ThS (thorium sulfide) (#225) by r²SCAN+rVV10 → density of states within about 0.2 eV of the Fermi level 0.615 states/eV per atom
Ti<sub>2</sub>Mg<sub>3</sub>Al<sub>3</sub> intermetallic (#47) by DFT (r2SCAN) → density of states within about 0.2 eV of the Fermi level 0.451 states/eV per atom
NiGe2SeTe2 (I4/mmm), on the lattice of SnGe2SeTe2 by DFT (r2SCAN) → density of states within about 0.2 eV of the Fermi level 0.648 states/eV per atom
Ni<sub>3</sub>Te<sub>4</sub> (nickel telluride) (#12), keeping the Sn<sub>3</sub>Te<sub>4</sub> lattice by vdW-DF2 → density of states within about 0.2 eV of the Fermi level 1.129 states/eV per atom
TiTe3 (P4/mmm), -1% biaxial strain in the (110) plane by vdW-DF2 → density of states within about 0.2 eV of the Fermi level 0.736 states/eV per atom, mean Fermi velocity 5.377 10⁵ m/s, spin polarisation near the Fermi level 59.51 %, largest spin moment on one atom 1.971 μB
Fe<sub>3</sub>Ir intermetallic (#123) by DFT (LDA) → density of states within about 0.2 eV of the Fermi level 0.799 states/eV per atom, mean Fermi velocity 3.065 10⁵ m/s, spin polarisation near the Fermi level -0.02 %, largest spin moment on one atom 2.672 μB
Zr<sub>4</sub>N<sub>5</sub> (zirconium nitride) (#87), (001) in-plane biaxial strain of +0.8% by MS0 → density of states within about 0.2 eV of the Fermi level 0.198 states/eV per atom
W<sub>2</sub>Ru intermetallic (#63) by MS-B86bl → density of states within about 0.2 eV of the Fermi level 0.802 states/eV per atom
Ta<sub>5</sub>Cr<sub>2</sub> intermetallic (#166), (0001) in-plane biaxial strain of +1.5% by DFT-PBEsol → density of states within about 0.2 eV of the Fermi level 1.070 states/eV per atom, energy relative to the unstrained cell 6.975 meV/atom, mean in-plane stress, positive in tension 4.756 GPa
AuCu2Al (P4/mmm) by DFT (r2SCAN) → density of states within about 0.2 eV of the Fermi level 0.284 states/eV per atom, mean Fermi velocity 11.10 10⁵ m/s, shear modulus (Hill average) 49.23 GPa, Young's modulus (Hill average) 133.4 GPa, elastic constant C11 190.0 GPa, elastic constant C12 144.5 GPa
YIr2Zn3 (P6/mmm) by OFR2 → density of states within about 0.2 eV of the Fermi level 0.901 states/eV per atom
ZrTiFe2Ir2In2 (P-4m2), on the lattice of ZrTiFe2Ir2Al2 by HLE17 → density of states within about 0.2 eV of the Fermi level 0.177 states/eV per atom
Ti5In2 (C2/m), -2% uniaxial strain along [001] by DFT (r2SCAN) → density of states within about 0.2 eV of the Fermi level 0.908 states/eV per atom, energy relative to the unstrained cell 2.650 meV/atom, uniaxial stress, positive in tension -2.067 GPa
NbTaSrBaO<sub>6</sub> (#216) by LDA (VWN) → density of states within about 0.2 eV of the Fermi level 0.259 states/eV per atom
In<sub>4</sub>P (indium phosphide) (#164) by DFT (r2SCAN) → density of states within about 0.2 eV of the Fermi level 0.281 states/eV per atom
ReFe<sub>2</sub>Al intermetallic (#216), keeping the MnFe<sub>2</sub>Al lattice by r²SCAN-L → density of states within about 0.2 eV of the Fermi level 1.042 states/eV per atom, mean Fermi velocity 2.239 10⁵ m/s, spin polarisation near the Fermi level 20.46 %, largest spin moment on one atom 2.035 μB